- gas-phase reaction SiCl3(CH2CH2CH3) + Si(OCH3)(OSiH3)3 → Si(OSiH3)3(OSiCl2(CH2CH2CH3)) + CH3Cl, second reactant: a molecular model of a methoxy group; surface modeled: silica: PW6B95-D3(BJ)//ωB97X-D3(BJ) (remark: not checked against measurements) ΔH_r(T = 298 K) -72.4 kJ/mol
- gas-phase reaction Pb(NEt2)4 → Pb(NHEt)(NEt2)3 + C2H4: ωB97M(2)//PBE0-D3(BJ) (remark: not checked against measurements) 298 K reaction enthalpy 80.6 kJ/mol
- gas-phase reaction Al(N(CH3)2)2(iPr-amd) → AlH(N(CH3)2)(iPr-amd) + CH3NCH2, iPr-amd: N,N'-diisopropylacetamidinate: r²SCAN+rVV10//PBE0-D3(BJ) (remark: not checked against measurements) ΔH_r(T = 298 K) 172.0 kJ/mol
- gas-phase reaction Al(iPr)3 + H2O → Al(iPr)2(OH) + C3H8: ωB97M-V//PBE0-D3(BJ) (remark: not checked against measurements) 298 K reaction enthalpy -160.4 kJ/mol, Gibbs free energy of reaction at 298 K and 1 bar -164 kJ/mol, Gibbs free energy of reaction at 500 K and 1 bar -168 kJ/mol, Gibbs free energy of reaction at 700 K and 1 bar -172 kJ/mol
- the gas-phase protolysis InCl3 + N2H4 → In(NH2NH)Cl2 + HCl: PBE0-D3(BJ)//ωB97X-D3(BJ) ΔH_r(T = 298 K) 92.9 kJ/mol
- gas-phase reaction AlMe2(NHiPr) → AlMe2(NH2) + propene: ωB97M(2)//PBE0-D3(BJ) (remark: not checked against measurements) 298 K reaction enthalpy 64.9 kJ/mol
- the gas-phase reaction CH3CH(CH3)CH2CH(CH3)CH3 → CH3CH(CH3)CH2CHCH3 + CH3: RPBE//PBE0-D3(BJ) (remark: not checked against measurements) ΔH_r(T = 298 K) 309.8 kJ/mol
- the gas-phase reaction GaH2(OtBu) → GaH2(OH) + Me2C=CH2: PBE0-D3(BJ) (remark: not checked against measurements) 298 K reaction enthalpy 61.6 kJ/mol, ΔrS(298 K, 1 bar) 173 J/(mol K)
- gas-phase reaction NiCp(NO) → NiCp + NO: r²SCAN-D4//PBE0-D3(BJ) (remark: not checked against measurements; the program warned about an electronic state) ΔH_r(T = 298 K) 381.1 kJ/mol
- gas-phase reaction Si(NHiPr)(NMe2)3 → Si(NH2)(NMe2)3 + propene: ωB97M-V//PBE0-D3(BJ) (remark: not checked against measurements) 298 K reaction enthalpy 71.6 kJ/mol, Gibbs free energy of reaction at 298 K and 1 bar 14 kJ/mol, Gibbs free energy of reaction at 500 K and 1 bar -27 kJ/mol, Gibbs free energy of reaction at 700 K and 1 bar -69 kJ/mol
- gas-phase reaction Al(CH3CH(CH2)CH3)2(hfac) → AlH(CH3CH(CH2)CH3)(hfac) + CH3C(CH2)CH3, hfac: hexafluoroacetylacetonate: ωB97M-V//PBE0-D3(BJ) (remark: not checked against measurements) ΔH_r(T = 298 K) 109.5 kJ/mol
- the gas-phase reaction GaCl2(NHiPr) → GaHCl2 + HN=CMe2: ωB97M(2)//PBE0-D3(BJ) (remark: not checked against measurements) 298 K reaction enthalpy 119.2 kJ/mol